Computed values

[r2SCAN-D4/SMD//B3LYP-D4 with 12 explicit outer waters] the aqueous equilibrium [Ti(H2O)6]³⁺ + SO4²⁻ ⇌ [Ti(SO4)(H2O)5]⁺ + H2O, ligand, in any protonation state: sulfate (remark: the same calculation in ωB97M-V/SMD missed its lab check; the method's mean absolute error on like measurements is 2.9 log units): log10 of the binding constant at 25 °C = 6.0
[r2SCAN-D4/SMD//B3LYP-D4 with no outer waters] aqueous reaction [Fe(C₃H₂O₄)₂(H₂O)₂]⁻ + C₃H₂O₄²⁻ → [Fe(C₃H₂O₄)₃]³⁻ + 2 H₂O, ligand, in any protonation state: malonate (remark: the same calculation in ωB97M-V/SMD missed its lab check; the method's mean absolute error on like measurements is 10.1 log units): log10 of the binding constant at 25 °C = 12.9
[LC-ωPBE-D3(BJ)/SMD//B3LYP-D4 with no outer waters] the aqueous equilibrium [Hg(H2O)6]²⁺ + Br⁻ ⇌ [HgBr(H2O)4]⁺ + 2 H2O (remark: the same calculation in ωB97M-V/SMD missed its lab check; the method's mean absolute error on like measurements is 10.4 log units): log10 of the binding constant at 25 °C = 19.4
[LC-ωPBE-D3(BJ)/SMD//B3LYP-D4 with no outer waters] the aqueous equilibrium [Sc(C2H5NO2)(OH)(H2O)4]²⁺ + C2H4NO2⁻ ⇌ [Sc(C2H4NO2)2(H2O)3]⁺ + 2 H2O, ligand, in any protonation state: glycinate (remark: the same calculation in ωB97M-V/SMD missed its lab check; the method's mean absolute error on like measurements is 10.4 log units): log10 of the binding constant at 25 °C = 13.4
[LC-ωPBE-D3(BJ)/SMD//B3LYP-D4 with no outer waters] solution-phase equilibrium C₂H₈N₂ + [Cd(C₂H₈N₂)(H₂O)₄]²⁺ ⇌ [Cd(C₂H₈N₂)₂(H₂O)₂]²⁺ + 2 H₂O (solvent: water), ligand, in any protonation state: ethylenediamine (remark: the same calculation in ωB97M-V/SMD missed its lab check; the method's mean absolute error on like measurements is 10.4 log units): log10 of the binding constant at 25 °C = 11.6
[r2SCAN-D4/SMD//B3LYP-D4 with 12 explicit outer waters] ligand exchange reaction [Ga(H₂O)₆]³⁺ + C₇H₅N₂⁻ → [Ga(C₇H₆N₂)(OH)(H₂O)₄]²⁺ + H₂O in water, ligand, in any protonation state: benzimidazole (remark: the same calculation in ωB97M-V/SMD missed its lab check; the method's mean absolute error on like measurements is 2.9 log units): log10 of the binding constant at 25 °C = 14.6
[ωB97M-V/C-PCM//B3LYP-D4 with no outer waters] reaction [VO(H₂O)₅]²⁺ + C₂H₃O₂⁻ ⇌ [VO(C₂H₃O₂)(H₂O)₄]⁺ + H₂O in aqueous solution, ligand, in any protonation state: acetate (remark: the same calculation in ωB97M-V/SMD missed its lab check): log10 of the binding constant at 25 °C = 19.3
[ωB97M-V/SMD//B3LYP-D4 with 12 explicit outer waters] Br⁻ binding to [Co(H₂O)₆]³⁺ in water to give [CoBr(H₂O)₅]²⁺ and H₂O (remark: this method missed its lab check; the method's mean absolute error on like measurements is 2.5 log units; a species may have a lower form): log10 of the binding constant at 25 °C = -0.7, standard Gibbs energy of reaction at 25 °C = 4.0 kJ/mol